Calculated properties

[harmonic transition-state theory on r2SCAN+rVV10//rev-vdW-DF2] reaction Ni(Me-amd)2* + H* → Ni(Me-amd)* + HMe-amd* on Al/Ni-terminated NiAl(110), HMe-amd: N,N'-dimethylacetamidine, Me-amd: N,N'-dimethylacetamidinate (remark: the same calculation in rev-vdW-DF2 missed its lab check on barriers; the saddle is only one stage's, and another may be higher; DFT didn't follow the whole path): lg(kf/s⁻¹) at 200 °C, site-normalised, unit coverages = -0.6, lg(kf/s⁻¹) at 300 °C, site-normalised, unit coverages = 1.7, lg(kf/s⁻¹) at 400 °C, site-normalised, unit coverages = 3.3, log10 of the reverse reaction rate per site in s⁻¹ at unit coverages and 300 °C = 7.0
[r2SCAN+rVV10] short-circuited ZrB2/wz-GaN/ZrB2 heterostructure (B-terminated electrodes, all layers (0001)-oriented), 8 cation planes thick, AlB2-type ZrB2 strained to fit the film, abrupt single-domain model, at the interface that the polarization points away from (remark: not checked against measurements): density of atomic contacts across the interface between film-side N and electrode-side B = 11.4 per nm², shortest N(film)–B(electrode) distance = 1.59 Å, mean contact distance between the film's nitrogen and the electrode's boron atoms = 1.59 Å
[B2GP-PLYP-D3(BJ)//ωB97X-D3(BJ)] the gas-phase ion-pair formation e⁻ + MoCl5(NCO) → MoCl4(NCO)⁺ + Cl⁻ + e⁻ (remark: not checked against measurements): 0 K thermochemical threshold energy = 6.75 eV
[RPBE//rev-vdW-DF2] reaction CH2N(CH2)CHCH* → CH2NCH2* + C2H2* on Ni-terminated δ-Ni2Si(100) (axes b < a < c): ETS − EIS, with the adsorbed reactant as initial state = 0.91 eV
[DFT (PBEsol)] single Mo adatom on 1 ML pseudomorphic Co/Rh(111) (remark: the added element's arrangement is assumed): nearest-neighbor Co distance at the saddle point of the minimum-barrier hop = 2.12 Å, height h at the TS of the most favorable hop, above the top atom of the clean surface = 1.26 Å, Bader partial charge at the lowest-barrier hop's transition state = 0.41 e, absolute Hirshfeld spin moment of the adatom at the saddle point of the easiest hop = 0.57 μ_B
[harmonic transition-state theory on rev-vdW-DF2] the reaction N2H4* + Cl* → NH2NH* + HCl* on Ir(111) (remark: this method missed its lab check on barriers): log10 of the reverse reaction rate per site in s⁻¹ at unit coverages and 300 °C = 10.2
[ωB97M-V//ωB97X-D3(BJ)] the gas-phase dissociative electron attachment e⁻ + Ir(MeCp)(C2H4) → Ir(C2H4) + MeCp⁻ (remark: not checked against measurements): 0 K thermochemical threshold energy = 2.29 eV
[scalar-relativistic ωB97M-V] an isolated pair of neutral Si and Te atoms, lowest electronic state found, relative to the separate atoms (remark: not checked against measurements): interatomic potential energy U(r) at r = 0.25 Å = 7761.5 eV, interatomic potential energy U(r) at r = 0.3 Å = 5178.8 eV, interatomic potential energy U(r) at r = 0.35 Å = 3586.9 eV, interatomic potential energy U(r) at r = 0.4 Å = 2528.1 eV, interatomic potential energy U(r) at r = 0.45 Å = 1829.6 eV, interatomic potential energy U(r) at r = 0.5 Å = 1360.5 eV
[spin-polarized r2SCAN+rVV10 on geometries relaxed without spin] a shorted capacitor of polar (Pca21) Hf0.5Zr0.5O2 (001) between Ti-ended TiN(111) electrodes, 8 cation planes thick, ordered alloy, rock-salt TiN strained to fit the film, abrupt single-domain model, polarization counted from cubic fluorite, with Ti in place of all the outermost cations at its top interface, at the top electrode (remark: the same calculation in r2SCAN+rVV10 missed its lab check; sensitive to spin; includes any change in the interface's bonding): n-type SBH difference between polarization states (away from minus toward the electrode) = 0.64 eV
[HSE06 hybrid DFT] wurtzite aluminium nitride [P6_3mc], N(i)–H(i) complex, charge +1, spin 1/2, about C1 symmetry, nucleus: N with 1 N at 1.34 Å and 2 Al at 1.85 to 1.86 Å, part of the defect and with the most spin: local p-channel spin population (PAW-sphere projection) = 0.433 electrons
[r2SCAN with semicore states] low-density amorphous structure of InGaZnO4 at 4.75 grams per cubic centimetre, In atom (bonded to 5 O at 2.04 to 2.32 Å), defect-free, quenched sample 4 (remark: such values missed their lab check, which had only other elements; a learned potential made the glass; the sign means little, as η is near 1): ¹¹⁵In quadrupolar coupling constant C_Q = -327 MHz
[DFT (PBEsol)] interstitial C at the asymmetric 53° grain boundary (12 -10 -2 3)/(-4 -6 10 13) in hcp Ru, site ranked 3 of 123 from the most stable by a learned potential, 0.77 solute atoms per nm² (remark: not checked against measurements): binding energy relative to the solute's most stable bulk Ru site, negative when bound = -1.47 eV
[r2SCAN meta-GGA] H_i defect in amorphous In-Ga oxide, cation ratio In:Ga = 1:2 (remark: a learned potential made the glass; not checked against measurements; leaves out levels buried in the valence band; some of its traps are shallow in r2SCAN, and may ionise in a larger cell): standard deviation over sites of the filled Kohn-Sham defect level (charge -1, as a hydroxyl beside two trapped electrons) = 0.33 eV
[ωB97X-D3(BJ)] gaseous Cr(acac)3, name: tris(acetylacetonato)chromium: zero-point vibrational energy = 9.338 eV
[RPBE//rev-vdW-DF2] the reaction CH3C(CH)NC(CH3)(O)NC(CH2)CH2* → CH3C(CH)NC(CH3)O* + CH2C(CH2)N* on Cu(111): ETS − EIS, with the adsorbed reactant as initial state = 0.21 eV
[rev-vdW-DF2] hydroxylated m-HfO2(-111) (2.3 terminal OH and 2.3 μ-OH per nm²), band of the rock of CH3 bonded to N (the 3rd highest in wavenumber of 3 such; 2 modes per cell) at the reacting site after the step O-H* + SiMe2(NMe2)2 → O-SiMe2(NMe2)* + HNMe2, 1.3 nm² cell (remark: not checked against measurements; the product may have lower forms): IR intensity per cell with the field normal to the surface = 1.3 km/mol